Calculated properties

According to SevenNet-0 (machine-learned potential), substitutional N on the O site (NO) in Zr3C2O (C2/m) (1/6 substitution) has a substitution energy of 1.76 eV. At the r²SCAN+D3(BJ) level, substitutional Rh on the Si site (RhSi) in CdI2-type SiS2 (1/9 substitution) shows a substitution energy of 0.44 eV. According to HSE06, substitutional Cl on the O site (ClO) in Nb2O2F3 (C2/c) (1/8 substitution) (remark: doubtful: a missing or small moment may come from starting with too little spin, or none) has a substitution energy of 4.03 eV. At the HSE06 level, substitutional Mg on the In site (MgIn) in Ti2InN MAX phase (1/8 substitution) shows a substitution energy of 0.26 eV. According to HSE06, substitutional Mn on the Ru site (MnRu) in CsCl-type RuSi (Pm-3m) (1/16 substitution) has a substitution energy of 2.25 eV. At the PET-OMAD-S (machine-learned potential) level, substitutional Ag on the In site (AgIn) (site 1 of 2) in Pd3InAs (P1) (1/6 substitution) shows a substitution energy of 1.26 eV. According to HSE06, substitutional Au on the Ag site (AuAg) in AgAs2 (P2_1/c) (1/8 substitution) has a substitution energy of 0.09 eV. At the r2SCAN level, substitutional Fe on the Pt site (FePt) in Cr3Si-type Mo3Pt (1/8 substitution) shows a substitution energy of 0.60 eV.